Simulation summary

MgCdTeSe [#160] by r2SCAN+rVV10 and r2SCAN -> strongest infrared line 248 cm-1, strongest infrared line's intensity 401 km/mol, total infrared intensity 846 km/mol, highest polar longitudinal frequency 279 cm-1
BaPbSi2O6 [#63] by r2SCAN meta-GGA -> strongest infrared line 958 cm-1, strongest infrared line's intensity 1966 km/mol, total infrared intensity 7548 km/mol, highest polar longitudinal frequency 1160 cm-1
CaMn2O6 [C2/m] by r2SCAN+U and HSE06 -> strongest infrared line 498 cm-1, strongest infrared line's intensity 2945 km/mol, total infrared intensity 6983 km/mol, highest polar longitudinal frequency 774 cm-1
antimony trisulfide [#12] by r2SCAN+rVV10 and r2SCAN -> strongest infrared line 123 cm-1, strongest infrared line's intensity 1295 km/mol, total infrared intensity 2907 km/mol, highest polar longitudinal frequency 352 cm-1
15R-silicon carbide by r2SCAN meta-GGA -> strongest infrared line 800 cm-1, strongest infrared line's intensity 1691 km/mol, total infrared intensity 2590 km/mol, highest polar longitudinal frequency 978 cm-1 [measured: SiC (phase not stated): zone-centre LO phonon 29.15 THz, or 972.3 cm⁻¹]
rock salt thallium bromide by r2SCAN+rVV10 and r2SCAN -> strongest infrared line 64 cm-1, strongest infrared line's intensity 186 km/mol, total infrared intensity 186 km/mol, highest polar longitudinal frequency 115 cm-1 [measured: TlBr (Pm-3m): zone-centre LO phonon 101 cm⁻¹ (infrared reflectivity oscillator fit)]
BaHfS3 [Pnma] by r2SCAN meta-GGA -> strongest infrared line 147 cm-1, strongest infrared line's intensity 1084 km/mol, total infrared intensity 2578 km/mol, highest polar longitudinal frequency 360 cm-1
CaSn2P2 [#194] by r2SCAN+rVV10 and r2SCAN -> strongest infrared line 259 cm-1, strongest infrared line's intensity 1796 km/mol, total infrared intensity 2170 km/mol, highest polar longitudinal frequency 333 cm-1
bismuth tantalate [#52] by r2SCAN meta-GGA -> strongest infrared line 523 cm-1, strongest infrared line's intensity 1690 km/mol, total infrared intensity 9693 km/mol, highest polar longitudinal frequency 766 cm-1
K2NaInAs2 [#72] by r2SCAN+rVV10 and r2SCAN -> strongest infrared line 162 cm-1, strongest infrared line's intensity 332 km/mol, total infrared intensity 1000 km/mol, highest polar longitudinal frequency 223 cm-1
bulk Janus 3R-molybdenum sulfide selenide by r2SCAN+rVV10 and r2SCAN -> strongest infrared line 353 cm-1, strongest infrared line's intensity 41.9 km/mol, total infrared intensity 67.2 km/mol, highest polar longitudinal frequency 443 cm-1
C5H9N2O8Tb [#20] by r2SCAN+rVV10 and r2SCAN -> strongest infrared line 1624 cm-1, strongest infrared line's intensity 1638 km/mol, total infrared intensity 14532 km/mol, highest polar longitudinal frequency 3483 cm-1
HgSnS [#156] by r2SCAN+rVV10 and r2SCAN -> strongest infrared line 210 cm-1, strongest infrared line's intensity 560 km/mol, total infrared intensity 681 km/mol, highest polar longitudinal frequency 325 cm-1
VBO4 [I-4] by r2SCAN meta-GGA -> strongest infrared line 794 cm-1, strongest infrared line's intensity 5526 km/mol, total infrared intensity 10618 km/mol, highest polar longitudinal frequency 1129 cm-1
Sc2Se2S [Immm] by r2SCAN meta-GGA -> strongest infrared line 200 cm-1, strongest infrared line's intensity 1139 km/mol, total infrared intensity 3863 km/mol, highest polar longitudinal frequency 369 cm-1
CoAuO2 [#166] by r2SCAN+U -> strongest infrared line 603 cm-1, strongest infrared line's intensity 1248 km/mol, total infrared intensity 1481 km/mol, highest polar longitudinal frequency 699 cm-1
ZnGa2SeS3 [#1] by r2SCAN meta-GGA -> strongest infrared line 320 cm-1, strongest infrared line's intensity 482 km/mol, total infrared intensity 2005 km/mol, highest polar longitudinal frequency 387 cm-1
CdIn4P4S [R3m] by r2SCAN+rVV10 and r2SCAN -> strongest infrared line 305 cm-1, strongest infrared line's intensity 1295 km/mol, total infrared intensity 3770 km/mol, highest polar longitudinal frequency 345 cm-1
LaMg3Bi3 [#148] by r2SCAN+rVV10 and r2SCAN -> strongest infrared line 203 cm-1, strongest infrared line's intensity 924 km/mol, total infrared intensity 2073 km/mol, highest polar longitudinal frequency 241 cm-1
KZnBr3·2H2O [P21/c] by r2SCAN meta-GGA -> strongest infrared line 3101 cm-1, strongest infrared line's intensity 1141 km/mol, total infrared intensity 5875 km/mol, highest polar longitudinal frequency 3746 cm-1
LiInF4 [Pbcn] by r2SCAN meta-GGA -> strongest infrared line 476 cm-1, strongest infrared line's intensity 228 km/mol, total infrared intensity 1589 km/mol, highest polar longitudinal frequency 593 cm-1
BaSn3O4 [P-62c] by r2SCAN meta-GGA -> strongest infrared line 447 cm-1, strongest infrared line's intensity 2553 km/mol, total infrared intensity 6546 km/mol, highest polar longitudinal frequency 633 cm-1
B4C [Cm] by r2SCAN meta-GGA -> strongest infrared line 1620 cm-1, strongest infrared line's intensity 482 km/mol, total infrared intensity 1564 km/mol, highest polar longitudinal frequency 1651 cm-1
CdIn2SiAs4 [#121] by r2SCAN+rVV10 and r2SCAN -> strongest infrared line 377 cm-1, strongest infrared line's intensity 553 km/mol, total infrared intensity 1786 km/mol, highest polar longitudinal frequency 385 cm-1
AsTeSe2 [#1] by r2SCAN+rVV10 and r2SCAN -> strongest infrared line 212 cm-1, strongest infrared line's intensity 89.3 km/mol, total infrared intensity 274 km/mol, highest polar longitudinal frequency 272 cm-1
CuInZrSeS2 [Cmcm] by r2SCAN meta-GGA -> strongest infrared line 143 cm-1, strongest infrared line's intensity 1479 km/mol, total infrared intensity 3716 km/mol, highest polar longitudinal frequency 317 cm-1
CsTiP2O7 [#14] by r2SCAN+U and HSE06 -> strongest infrared line 1112 cm-1, strongest infrared line's intensity 1597 km/mol, total infrared intensity 9811 km/mol, highest polar longitudinal frequency 1243 cm-1
Sc4Hf3O12 [P-1] by r2SCAN meta-GGA -> strongest infrared line 373 cm-1, strongest infrared line's intensity 2568 km/mol, total infrared intensity 20550 km/mol, highest polar longitudinal frequency 764 cm-1
Gd(OH)3 [P63/m] by r2SCAN and HSE06 -> strongest infrared line 143 cm-1, strongest infrared line's intensity 1316 km/mol, total infrared intensity 2994 km/mol, highest polar longitudinal frequency 3802 cm-1
Sr2SeS [#166] by r2SCAN+rVV10 and r2SCAN -> strongest infrared line 185 cm-1, strongest infrared line's intensity 556 km/mol, total infrared intensity 1097 km/mol, highest polar longitudinal frequency 269 cm-1
SrCaHf2O6 [#26] by r2SCAN meta-GGA -> strongest infrared line 226 cm-1, strongest infrared line's intensity 1600 km/mol, total infrared intensity 10903 km/mol, highest polar longitudinal frequency 778 cm-1
Pb8Cd(BO3)6 [#148] by r2SCAN meta-GGA -> strongest infrared line 1210 cm-1, strongest infrared line's intensity 14662 km/mol, total infrared intensity 28013 km/mol, highest polar longitudinal frequency 1304 cm-1